Computed values

LDA run on rhombohedral ZnIn2S4 (R3m) finished: theoretical widest gap in the density of states around E_F = 0.210 eV, theoretical HOMO-LUMO energy gap ΔE_HL = 0.210 eV [experiment: band gap = 2.86 eV (300 K, direct, allowed, optical)]
GGA-PBE run on (101̄0) trigonal Mo₂AlKO₈ surface (P3̄m1, No. 164), film 9.7 angstroms in thickness (remark: doubtful: the cell isn't fully relaxed) finished: surface energy σ = 1.91 J m⁻²
LDA run on tetragonal LiSbO₂ (P4mm, No. 99), 2D form, 3 monolayers (remark: doubtful) finished: ionization potential (IP) = 4.45 eV
LDA run on monoclinic ordered Hf₀.₅Zr₀.₅Cl₄ (P2, No. 3) finished: E_f = -2.04 eV per atom